missing oxygen atom near the interface of o-Hf0.5Zr0.5O2(100) on a-SiO2, 5.7 Å into the orthorhombic Hf0.5Zr0.5O2 from interface 2, at a site bonded to 2 Hf + 1 Zr
functional: hybrid DFT (HSE06)
remark: one site in one model; a metastable level; this method missed its lab check
CTL (0/-1) relative to the o-Hf0.5Zr0.5O2 VBM: 5.06 eV
transition level below conduction band of orthorhombic Hf0.5Zr0.5O2 (0/-1): 0.51 eV
0/-1 trap level above the valence band edge of amorphous SiO2: 5.43 eV
trap depth below the conduction band of amorphous SiO2, 0/-1 transition: 2.04 eV
CTL (-1/-2) relative to the o-Hf0.5Zr0.5O2 VBM: 4.93 eV
transition level below conduction band of orthorhombic Hf0.5Zr0.5O2 (-1/-2): 0.63 eV